Computed values

## orthorhombic AuBHf (Cmcm)
DFT (r2SCAN) results
interband contribution to ε2 at 3 eV: 14
interband contribution to ε2 at 5 eV: 8.5

## rhombohedral Ag₂AlCuY₄ (R3̄m)
DFT (r2SCAN) results
interband contribution to ε2 at 3 eV: 10
interband contribution to ε2 at 5 eV: 5.1

## tetragonal AgNiPd₄ (P4/mmm)
DFT (r2SCAN) results
interband contribution to ε2 at 3 eV: 9.9
interband contribution to ε2 at 5 eV: 5.0

## tetragonal Dy₂Si₄Ti₃ (P4₁2₁2)
DFT (r2SCAN) results
interband contribution to ε2 at 3 eV: 13
interband contribution to ε2 at 5 eV: 11

## ZrNbB3 (Cmcm)
DFT (r2SCAN) results
interband contribution to ε2 at 3 eV: 15
interband contribution to ε2 at 5 eV: 10

## orthorhombic Ag₅Ba₆Pd (Cmmm)
DFT (r2SCAN) results
interband contribution to ε2 at 0.5 eV: 6.8
interband contribution to ε2 at 0.75 eV: 2.1
interband contribution to ε2 at 1 eV: 1.4
interband contribution to ε2 at 1.25 eV: 1.8
interband contribution to ε2 at 1.5 eV: 3.8
interband contribution to ε2 at 2 eV: 10

## trigonal Ca₂Pt₇Si₁₂ (P3̄)
DFT (r2SCAN) results
interband contribution to ε2 at 3 eV: 15
interband contribution to ε2 at 5 eV: 9.3

## trigonal AlCo₄GaLa₂ (P3̄m1)
DFT (r2SCAN) results
interband contribution to ε2 at 0.5 eV: 36
interband contribution to ε2 at 0.75 eV: 38
interband contribution to ε2 at 1 eV: 34
interband contribution to ε2 at 1.25 eV: 35
interband contribution to ε2 at 1.5 eV: 24
interband contribution to ε2 at 2 eV: 16

## HfPd7 (I4/mmm)
DFT (r2SCAN) results
interband contribution to ε2 at 0.5 eV: 51
interband contribution to ε2 at 0.75 eV: 31
interband contribution to ε2 at 1 eV: 40
interband contribution to ε2 at 1.25 eV: 34
interband contribution to ε2 at 1.5 eV: 32
interband contribution to ε2 at 2 eV: 28

## tetragonal GaS₂Sn (I4/mcm)
DFT (r2SCAN) results
interband contribution to ε2 at 0.5 eV: 17
interband contribution to ε2 at 0.75 eV: 5.8
interband contribution to ε2 at 1 eV: 3.7
interband contribution to ε2 at 1.25 eV: 3.2
interband contribution to ε2 at 1.5 eV: 3.7
interband contribution to ε2 at 2 eV: 1.8

## tetragonal CuGa₄Sc₅ (P4/mmm)
DFT (r2SCAN) results
interband contribution to ε2 at 0.5 eV: 33
interband contribution to ε2 at 0.75 eV: 28
interband contribution to ε2 at 1 eV: 32
interband contribution to ε2 at 1.25 eV: 32
interband contribution to ε2 at 1.5 eV: 27
interband contribution to ε2 at 2 eV: 22

## orthorhombic GaInOSc₄ (Cmcm)
DFT (r2SCAN) results
interband contribution to ε2 at 0.5 eV: 16
interband contribution to ε2 at 0.75 eV: 34
interband contribution to ε2 at 1 eV: 38
interband contribution to ε2 at 1.25 eV: 39
interband contribution to ε2 at 1.5 eV: 25
interband contribution to ε2 at 2 eV: 16

## tetragonal Al₂Cu₂PdPtZr₂ (P4̄m2)
DFT (r2SCAN) results
interband contribution to ε2 at 3 eV: 11
interband contribution to ε2 at 5 eV: 14

## tetragonal AlGa₄La₂Zn₃ (P4̄m2)
DFT (r2SCAN) results
interband contribution to ε2 at 3 eV: 20
interband contribution to ε2 at 5 eV: 8.4

## orthorhombic IrPd₂Y₅ (Pbam)
DFT (r2SCAN) results
interband contribution to ε2 at 0.5 eV: 73
interband contribution to ε2 at 0.75 eV: 48
interband contribution to ε2 at 1 eV: 32
interband contribution to ε2 at 1.25 eV: 27
interband contribution to ε2 at 1.5 eV: 23
interband contribution to ε2 at 2 eV: 14

## tetragonal NiPPd (P4/nmm)
DFT (r2SCAN) results
interband contribution to ε2 at 0.5 eV: 105
interband contribution to ε2 at 0.75 eV: 41
interband contribution to ε2 at 1 eV: 15
interband contribution to ε2 at 1.25 eV: 16
interband contribution to ε2 at 1.5 eV: 12
interband contribution to ε2 at 2 eV: 9.4

## monoclinic Au₃YZn₉ (C2/m)
DFT (r2SCAN) results
interband contribution to ε2 at 0.5 eV: 167
interband contribution to ε2 at 0.75 eV: 79
interband contribution to ε2 at 1 eV: 41
interband contribution to ε2 at 1.25 eV: 29
interband contribution to ε2 at 1.5 eV: 20
interband contribution to ε2 at 2 eV: 12

## orthorhombic CuRhTi (Pnma)
DFT (r2SCAN) results
interband contribution to ε2 at 0.5 eV: 62
interband contribution to ε2 at 0.75 eV: 43
interband contribution to ε2 at 1 eV: 41
interband contribution to ε2 at 1.25 eV: 34
interband contribution to ε2 at 1.5 eV: 26
interband contribution to ε2 at 2 eV: 25

## tetragonal MnNbNi₂ (P4/mmm)
DFT (r2SCAN) results
interband contribution to ε2 at 3 eV: 28
interband contribution to ε2 at 5 eV: 8.9

## orthorhombic AlCoFe₂ (Pmmm)
DFT (r2SCAN) results
interband contribution to ε2 at 0.5 eV: 43
interband contribution to ε2 at 0.75 eV: 39
interband contribution to ε2 at 1 eV: 29
interband contribution to ε2 at 1.25 eV: 25
interband contribution to ε2 at 1.5 eV: 23
interband contribution to ε2 at 2 eV: 16

## tetragonal Mo₅Ta₄W (P4/mmm)
DFT (r2SCAN) results
interband contribution to ε2 at 0.5 eV: 45
interband contribution to ε2 at 0.75 eV: 31
interband contribution to ε2 at 1 eV: 28
interband contribution to ε2 at 1.25 eV: 31
interband contribution to ε2 at 1.5 eV: 26
interband contribution to ε2 at 2 eV: 18

## orthorhombic Au₆Ca₅In (Immm)
DFT (r2SCAN) results
interband contribution to ε2 at 3 eV: 6.3
interband contribution to ε2 at 5 eV: 4.5

## monoclinic CaRhZn₁₁ (C2/m)
DFT (r2SCAN) results
interband contribution to ε2 at 0.5 eV: 138
interband contribution to ε2 at 0.75 eV: 77
interband contribution to ε2 at 1 eV: 54
interband contribution to ε2 at 1.25 eV: 38
interband contribution to ε2 at 1.5 eV: 29
interband contribution to ε2 at 2 eV: 18

## monoclinic PtSr₂Zn₂ (C2/m)
DFT (r2SCAN) results
interband contribution to ε2 at 0.5 eV: 85
interband contribution to ε2 at 0.75 eV: 44
interband contribution to ε2 at 1 eV: 31
interband contribution to ε2 at 1.25 eV: 18
interband contribution to ε2 at 1.5 eV: 13
interband contribution to ε2 at 2 eV: 10

## SrPdP (I41md)
DFT (r2SCAN) results
interband contribution to ε2 at 3 eV: 4.4
interband contribution to ε2 at 5 eV: 4.9

## LaPd2Al2 (I4/mmm)
DFT (r2SCAN) results
interband contribution to ε2 at 0.5 eV: 70
interband contribution to ε2 at 0.75 eV: 36
interband contribution to ε2 at 1 eV: 30
interband contribution to ε2 at 1.25 eV: 25
interband contribution to ε2 at 1.5 eV: 20
interband contribution to ε2 at 2 eV: 9.9

## tetragonal AlNiSc₂ (P4/mmm)
DFT (r2SCAN) results
interband contribution to ε2 at 3 eV: 14
interband contribution to ε2 at 5 eV: 9.3

## Sc2Pt2Ge3 (Cmcm)
DFT (r2SCAN) results
interband contribution to ε2 at 0.5 eV: 40
interband contribution to ε2 at 0.75 eV: 25
interband contribution to ε2 at 1 eV: 22
interband contribution to ε2 at 1.25 eV: 20
interband contribution to ε2 at 1.5 eV: 20
interband contribution to ε2 at 2 eV: 23

## orthorhombic In₅MgNi₆ (Immm)
DFT (r2SCAN) results
interband contribution to ε2 at 3 eV: 8.2
interband contribution to ε2 at 5 eV: 13

## Ba2MgSn3 (Cm)
DFT (r2SCAN) results
interband contribution to ε2 at 3 eV: 14
interband contribution to ε2 at 5 eV: 5.5

## orthorhombic Ca₂Ni₃Si₅ (Ibam)
DFT (r2SCAN) results
interband contribution to ε2 at 3 eV: 12
interband contribution to ε2 at 5 eV: 9.1

## triclinic Cu₃GeZn (P1̄)
DFT (r2SCAN) results
interband contribution to ε2 at 0.5 eV: 95
interband contribution to ε2 at 0.75 eV: 85
interband contribution to ε2 at 1 eV: 59
interband contribution to ε2 at 1.25 eV: 43
interband contribution to ε2 at 1.5 eV: 30
interband contribution to ε2 at 2 eV: 20